Crystal, Space group, Case, Method, Remark, Result, measured
tungsten disulphide, P-3m1, -, r2SCAN, -, average DOS within approximately ±0.2 eV of the Fermi level 0.345 states/eV per atom; average Fermi velocity 4.746 10⁵ m/s, -
W2SeTe3, P3m1, -2.4% biaxial strain in the (0001) plane, rev-vdW-DF2, doubtful, strain-induced change in total energy 16.30 meV/atom, -
SrNi2Mn2O8, R-3, -, PBE+U, -, maximum local spin moment 1.850 μ_B, -
Na2NiO2, Immm, "[100] axis strained by +3%, remaining dimensions unchanged", PBEsol, -, minimum optical phonon frequency ω_min at the Γ point (imaginary modes negative) 138.4 1/cm, -
Y2Sc2AlInP6, P2/m, -, PBEsol, -, formation energy from the elements -1.00 eV/atom, -
sphalerite zinc telluride, -, -, revPBE+D3(BJ), -, G_Hill 22.66 GPa; Hill Young's modulus EH 59.30 GPa; c11 70.19 GPa; c12 42.29 GPa; c44 31.37 GPa, "shear modulus 23.5 GPa, Young's modulus 61.1 GPa, C11 71.3 GPa (cubic), C12 40.78 GPa (cubic, single crystal, 298 K, constant E), C44 30.8 GPa (cubic)"
TaNbO4, Cmmm, at a pressure of 6 GPa, SevenNet-0 (machine-learned potential), -, average volume per atom 11.8 Å^3/atom, -
La2In, P63/mmc, -, MACE-MPA-0 (machine-learned potential), -, average volume per atom 32.5 Å^3/atom, -
VTaNb2N4, P3m1, P3m1 order with 9% unlike pairs, WC, -, calculated electronic band gap 0.00 eV, -
Fe2SSe, P2_1/m, -3% strain applied along the [100] axis, PBE, doubtful, average DOS within approximately ±0.2 eV of the Fermi level 0.406 states/eV per atom; electron spin polarization in an energy window around EF 24.89 %, -
cubic caesium antimonide, -, -2% strain applied along the [110] axis, PBE, -, mass density 4.285 g/cm³; mean nearest-neighbour (NN) spacing 4.015 Å; shortest Cs–neighbor distance in the first coordination shell 4.013 Å; largest Cs–ligand distance in the first coordination shell 4.051 Å; average transverse strain 0.714 %, "unstrained Cs3Sb (cubic, Fm-3m): density 4.4 g/cm³"
sellaite (magnesium fluoride), -, -, r2SCAN, doubtful: it includes the strain energy of another functional's geometry, formation energy from the elements -3.82 eV/atom, "formation enthalpy -263.5 kcal/mol (single crystal, 298 K)"
HfSnSi2O8, I-4m2, -, HSE06@PBE, -, calculated electronic band gap 4.40 eV, -
PbZrO2Se, P4/mmm, -, LDA, -, formation energy from the elements -2.10 eV/atom, -
Ru4GeSi3, R3, (0001) plane strained biaxially by -2%, PBEsol, -, strain-induced change in total energy 15.24 meV/atom; half-trace of the in-plane stress tensor (compression negative) -9.521 GPa, -
Ba2BiNbO6, Pmm2, -, rVV10, -, mass density 6.206 g/cm³; mean nearest-neighbour (NN) spacing 2.149 Å; cell length a 4.130 Å; unit cell dimension b 8.047 Å; cell parameter along the c axis 5.416 Å; mean bond length between the Ba site and its 6 nearest neighbours 2.831 Å, -